Relaxed structures from a DFT study of the reaction AsH2C(CH3)3(g) + Cl* → AsHC(CH3)3* + HCl(g) (exchange with a surface group; the molecule's H atom bonds to the surface group's Cl atom, and the rest of the molecule stays on the surface) at a surface Ga atom on otherwise clean GaAs(110)

They can include metastable forms and reference structures, such as a clean host or a free molecule. Learned potentials proposed many of the starting structures, and made any amorphous part.

A slab (As30ClGa30H13), relaxed in r2SCAN+rVV10 with the first 24 atoms held:
74
Lattice="11.9806 0 0 0 11.2954 0 0 0 27.5" pbc="T T F"
H 0 0.529 6.033
H 3.994 0.529 6.033
H 7.987 0.529 6.033
H 1.997 3.73 6
H 5.99 3.73 6
H 9.984 3.73 6
H 0 6.176 6.033
H 3.994 6.176 6.033
H 7.987 6.176 6.033
H 1.997 9.378 6
H 5.99 9.378 6
H 9.984 9.378 6
As 0 1.412 7.282
As 3.994 1.412 7.282
As 7.987 1.412 7.282
Ga 1.997 2.824 7.282
Ga 5.99 2.824 7.282
Ga 9.984 2.824 7.282
As 0 7.06 7.282
As 3.994 7.06 7.282
As 7.987 7.06 7.282
Ga 1.997 8.472 7.282
Ga 5.99 8.472 7.282
Ga 9.984 8.472 7.282
Ga 4.002 5.575 9.246
Ga 7.985 5.573 9.242
Ga 11.976 5.572 9.239
Ga 0 11.219 9.242
Ga 3.995 11.213 9.227
Ga 7.985 11.223 9.243
As 1.998 4.168 9.287
As 5.992 4.156 9.299
As 9.982 4.16 9.294
As 1.997 9.804 9.296
As 5.991 9.803 9.297
As 9.982 9.812 9.288
As 4 1.332 11.23
Ga 1.991 2.738 11.247
As 7.986 1.318 11.266
As 11.976 1.324 11.264
Ga 6.005 2.749 11.284
Ga 9.976 2.745 11.27
As 3.997 6.95 11.283
As 7.995 6.959 11.268
As 11.969 6.964 11.259
Ga 1.995 8.369 11.259
Ga 5.996 8.374 11.266
Ga 9.981 8.395 11.257
As 1.99 4.201 13.228
As 1.985 9.815 13.249
As 9.974 9.836 13.245
Ga 4.004 11.175 13.204
As 6.005 4.134 13.285
As 9.972 4.16 13.279
Ga 7.969 5.593 13.339
Ga 11.958 5.603 13.325
As 6.016 9.808 13.265
Ga 11.975 11.242 13.317
Ga 7.986 11.28 13.347
Ga 4.035 5.584 13.364
Ga 1.822 2.422 14.814
Ga 2.003 7.977 14.812
Ga 5.995 7.97 14.839
Ga 9.978 8.001 14.806
Ga 9.952 2.33 14.864
As 4.021 1.428 15.119
Ga 6.198 2.704 15.263
As 8.003 1.102 15.521
As 11.947 1.118 15.516
As 3.987 6.799 15.512
As 8.003 6.8 15.496
As 11.975 6.809 15.476
H 3.862 0.483 16.286
Cl 5.99 3.918 17.068

A slab (As31C4ClGa30H24), relaxed in r2SCAN+rVV10 with the first 24 atoms held:
90
Lattice="11.9806 0 0 0 11.2954 0 0 0 27.5" pbc="T T F"
H 0 0.529 6.033
H 3.994 0.529 6.033
H 7.987 0.529 6.033
H 1.997 3.73 6
H 5.99 3.73 6
H 9.984 3.73 6
H 0 6.176 6.033
H 3.994 6.176 6.033
H 7.987 6.176 6.033
H 1.997 9.378 6
H 5.99 9.378 6
H 9.984 9.378 6
As 0 1.412 7.282
As 3.994 1.412 7.282
As 7.987 1.412 7.282
Ga 1.997 2.824 7.282
Ga 5.99 2.824 7.282
Ga 9.984 2.824 7.282
As 0 7.06 7.282
As 3.994 7.06 7.282
As 7.987 7.06 7.282
Ga 1.997 8.472 7.282
Ga 5.99 8.472 7.282
Ga 9.984 8.472 7.282
Ga 4.003 5.576 9.248
Ga 7.984 5.574 9.242
Ga 11.976 5.573 9.239
Ga 0 11.215 9.238
Ga 4 11.211 9.225
Ga 7.98 11.221 9.242
As 1.999 4.169 9.285
As 5.992 4.155 9.303
As 9.982 4.16 9.293
As 1.999 9.804 9.297
As 5.991 9.798 9.301
As 9.98 9.813 9.288
As 4 1.33 11.228
Ga 1.989 2.732 11.239
As 7.985 1.316 11.266
As 11.977 1.317 11.261
Ga 6.004 2.749 11.291
Ga 9.978 2.738 11.264
As 3.999 6.953 11.284
As 7.994 6.962 11.264
As 11.97 6.972 11.255
Ga 1.999 8.372 11.263
Ga 5.996 8.377 11.278
Ga 9.979 8.398 11.258
As 1.991 4.21 13.205
Ga 4.019 11.166 13.197
As 6.003 4.145 13.291
As 9.968 4.169 13.258
Ga 7.966 5.608 13.335
Ga 11.957 5.602 13.311
As 1.993 9.809 13.263
As 6.015 9.786 13.273
As 9.972 9.834 13.253
Ga -0.001 11.233 13.313
Ga 7.971 11.267 13.338
Ga 4.032 5.598 13.368
Ga 9.975 2.35 14.839
Ga 1.814 2.441 14.787
Ga 2.009 7.961 14.822
Ga 9.978 7.989 14.804
As 4.012 1.443 15.102
Ga 5.988 8.134 15.074
Ga 6.199 2.709 15.262
As 8.027 1.126 15.5
As 11.954 1.128 15.509
As 3.986 6.781 15.504
As 8.003 6.794 15.472
As 11.974 6.799 15.47
H 3.809 0.518 16.28
Cl 5.999 3.856 17.129
As 5.823 9.544 17.237
H 6.095 11.025 17.235
H 8.63 8.567 17.779
H 4.404 9.576 17.75
H 6.784 6.877 18.277
H 8.517 10.229 18.39
C 8.284 9.185 18.609
C 6.796 8.979 18.878
C 6.471 7.506 19.113
H 5.404 7.347 19.281
H 8.849 8.89 19.499
H 6.534 10.903 19.867
H 7.004 7.163 20.005
C 6.33 9.845 20.041
H 5.262 9.724 20.234
H 6.869 9.544 20.945

A slab (As31C4ClGa30H24), relaxed in r2SCAN+rVV10 with the first 24 atoms held:
90
Lattice="11.9806 0 0 0 11.2954 0 0 0 27.5" pbc="T T F"
H 0 0.529 6.033
H 3.994 0.529 6.033
H 7.987 0.529 6.033
H 1.997 3.73 6
H 5.99 3.73 6
H 9.984 3.73 6
H 0 6.176 6.033
H 3.994 6.176 6.033
H 7.987 6.176 6.033
H 1.997 9.378 6
H 5.99 9.378 6
H 9.984 9.378 6
As 0 1.412 7.282
As 3.994 1.412 7.282
As 7.987 1.412 7.282
Ga 1.997 2.824 7.282
Ga 5.99 2.824 7.282
Ga 9.984 2.824 7.282
As 0 7.06 7.282
As 3.994 7.06 7.282
As 7.987 7.06 7.282
Ga 1.997 8.472 7.282
Ga 5.99 8.472 7.282
Ga 9.984 8.472 7.282
Ga 4.003 5.577 9.245
Ga 7.984 5.574 9.241
Ga 11.976 5.573 9.239
Ga 0 11.214 9.237
Ga 4.001 11.21 9.226
Ga 7.978 11.221 9.242
As 1.999 4.168 9.286
As 5.992 4.155 9.302
As 9.981 4.16 9.293
As 1.999 9.805 9.295
As 5.992 9.796 9.306
As 9.979 9.814 9.288
As 4.003 1.326 11.232
Ga 1.991 2.728 11.238
As 7.984 1.313 11.267
As 11.978 1.313 11.259
Ga 6.004 2.748 11.289
Ga 9.979 2.732 11.259
As 3.998 6.959 11.277
As 7.994 6.966 11.261
As 11.968 6.974 11.255
Ga 1.997 8.376 11.261
Ga 5.997 8.382 11.292
Ga 9.978 8.402 11.26
As 1.991 4.208 13.2
Ga 4.023 11.167 13.207
As 6.002 4.153 13.281
As 9.974 4.161 13.25
Ga 7.977 5.6 13.319
Ga 11.957 5.6 13.307
As 1.992 9.816 13.261
As 6.016 9.778 13.305
As 9.968 9.836 13.259
Ga 11.976 11.234 13.314
Ga 7.965 11.27 13.346
Ga 4.029 5.601 13.35
Ga 1.81 2.444 14.788
Ga 9.967 2.351 14.842
Ga 2.005 7.966 14.812
Ga 9.98 7.985 14.805
As 4.011 1.455 15.104
Ga 5.998 8.097 15.095
Ga 6.191 2.731 15.258
As 8.008 1.141 15.504
As 11.95 1.131 15.509
As 3.971 6.773 15.489
As 8.021 6.766 15.463
As 11.978 6.796 15.465
H 3.821 0.532 16.284
Cl 5.986 3.899 17.116
As 6.102 9.385 17.328
H 7.307 10.27 17.506
H 5.046 10.432 17.579
H 4.827 6.775 18.345
H 7.347 6.792 18.364
H 3.903 8.138 18.997
C 4.815 7.548 19.114
C 7.323 7.549 19.149
H 8.236 8.146 19.083
C 6.069 8.413 19.073
H 4.764 7.049 20.087
H 7.333 7.03 20.113
H 5.161 10.081 20.144
H 6.932 10.105 20.147
C 6.055 9.456 20.184
H 6.059 8.94 21.15

A slab (As31C4ClGa30H24), relaxed in r2SCAN+rVV10 with the first 24 atoms held:
90
Lattice="11.9806 0 0 0 11.2954 0 0 0 27.5" pbc="T T F"
H 0 0.529 6.033
H 3.994 0.529 6.033
H 7.987 0.529 6.033
H 1.997 3.73 6
H 5.99 3.73 6
H 9.984 3.73 6
H 0 6.176 6.033
H 3.994 6.176 6.033
H 7.987 6.176 6.033
H 1.997 9.378 6
H 5.99 9.378 6
H 9.984 9.378 6
As 0 1.412 7.282
As 3.994 1.412 7.282
As 7.987 1.412 7.282
Ga 1.997 2.824 7.282
Ga 5.99 2.824 7.282
Ga 9.984 2.824 7.282
As 0 7.06 7.282
As 3.994 7.06 7.282
As 7.987 7.06 7.282
Ga 1.997 8.472 7.282
Ga 5.99 8.472 7.282
Ga 9.984 8.472 7.282
Ga 4.002 5.576 9.246
Ga 7.984 5.575 9.243
Ga 11.976 5.573 9.239
Ga 0 11.215 9.239
Ga 4 11.21 9.225
Ga 7.98 11.22 9.24
As 1.998 4.168 9.286
As 5.992 4.156 9.302
As 9.982 4.16 9.293
As 1.998 9.804 9.296
As 5.992 9.797 9.301
As 9.98 9.812 9.29
As 4.002 1.33 11.228
Ga 1.992 2.734 11.242
As 7.986 1.319 11.262
As 11.977 1.318 11.261
Ga 9.98 2.739 11.263
Ga 6.004 2.751 11.29
As 3.998 6.955 11.28
As 7.994 6.959 11.269
As 11.968 6.969 11.257
Ga 1.996 8.371 11.26
Ga 5.997 8.375 11.279
Ga 9.978 8.397 11.261
As 1.996 4.211 13.211
Ga 4.018 11.165 13.195
As 6.002 4.147 13.292
As 9.97 4.162 13.262
Ga 7.971 5.602 13.341
Ga 11.958 5.598 13.313
As 1.989 9.813 13.256
As 6.016 9.787 13.272
As 9.969 9.831 13.257
Ga 11.974 11.232 13.312
Ga 7.969 11.269 13.331
Ga 4.037 5.606 13.365
Ga 9.965 2.34 14.843
Ga 1.81 2.438 14.79
Ga 2.004 7.97 14.815
Ga 9.974 7.984 14.812
As 4.005 1.435 15.103
Ga 6.001 8.143 15.078
Ga 6.187 2.706 15.259
As 8.009 1.119 15.497
As 11.95 1.124 15.509
As 3.988 6.802 15.497
As 8.005 6.784 15.482
As 11.978 6.8 15.469
H 3.809 0.5 16.273
Cl 5.978 3.856 17.123
As 6.247 9.505 17.267
H 5.768 10.923 17.446
H 7.697 9.732 17.598
H 5.632 6.651 18.118
H 3.634 8.238 18.077
H 7.129 7.129 18.927
C 4.061 8.769 18.93
H 3.72 9.807 18.908
C 6.041 7.217 18.957
C 5.584 8.672 18.95
H 3.663 8.307 19.838
H 5.693 6.739 19.879
C 6.163 9.44 20.132
H 5.873 10.493 20.116
H 7.252 9.382 20.157
H 5.783 9.002 21.061

A slab (As31C4Ga30H23), relaxed in r2SCAN+rVV10 with the first 24 atoms held:
88
Lattice="11.9806 0 0 0 11.2954 0 0 0 27.5" pbc="T T F"
H 0 0.529 6.033
H 3.994 0.529 6.033
H 7.987 0.529 6.033
H 1.997 3.73 6
H 5.99 3.73 6
H 9.984 3.73 6
H 0 6.176 6.033
H 3.994 6.176 6.033
H 7.987 6.176 6.033
H 1.997 9.378 6
H 5.99 9.378 6
H 9.984 9.378 6
As 0 1.412 7.282
As 3.994 1.412 7.282
As 7.987 1.412 7.282
Ga 1.997 2.824 7.282
Ga 5.99 2.824 7.282
Ga 9.984 2.824 7.282
As 0 7.06 7.282
As 3.994 7.06 7.282
As 7.987 7.06 7.282
Ga 1.997 8.472 7.282
Ga 5.99 8.472 7.282
Ga 9.984 8.472 7.282
Ga 3.994 5.58 9.247
Ga 7.993 5.581 9.247
Ga 11.975 5.578 9.245
Ga 0 11.212 9.236
Ga 4.002 11.205 9.221
Ga 7.978 11.215 9.238
As 1.995 4.165 9.288
As 5.993 4.169 9.287
As 9.983 4.157 9.293
As 1.998 9.804 9.299
As 5.992 9.793 9.306
As 9.981 9.812 9.293
As 3.997 1.318 11.231
Ga 1.984 2.719 11.237
Ga 6.004 2.732 11.241
As 7.987 1.301 11.272
As 11.974 1.299 11.268
Ga 9.981 2.729 11.259
As 3.999 6.969 11.269
As 7.994 6.977 11.263
As 11.97 6.983 11.261
Ga 1.998 8.385 11.276
Ga 5.998 8.395 11.307
Ga 9.977 8.41 11.277
As 1.995 4.214 13.187
As 6.01 4.22 13.202
As 9.973 4.182 13.232
Ga 4.043 11.132 13.192
Ga 11.962 5.611 13.314
As 6.004 9.716 13.35
As 1.996 9.796 13.299
As 9.968 9.81 13.306
Ga 7.939 11.206 13.327
Ga 11.977 11.216 13.328
Ga 4.008 5.645 13.359
Ga 7.999 5.66 13.354
Ga 9.978 2.372 14.806
Ga 1.781 2.473 14.789
Ga 6.199 2.473 14.809
Ga 2.014 7.93 14.864
Ga 9.941 7.945 14.873
As 3.988 1.455 15.105
Ga 5.975 8.266 15.394
As 8.026 1.137 15.519
As 11.942 1.138 15.517
As 4.001 6.759 15.5
As 7.957 6.771 15.508
As 11.969 6.773 15.484
H 4.038 0.527 16.294
As 5.917 9.875 17.252
H 7.413 9.776 17.505
H 5.662 6.783 18.041
H 3.488 8.117 18.009
H 7.094 7.441 18.841
H 3.394 9.676 18.849
C 6.005 7.392 18.88
C 3.857 8.686 18.865
C 5.379 8.779 18.866
H 5.724 6.869 19.803
H 3.516 8.173 19.771
C 5.85 9.577 20.081
H 6.938 9.663 20.106
H 5.427 10.584 20.092
H 5.532 9.069 20.999
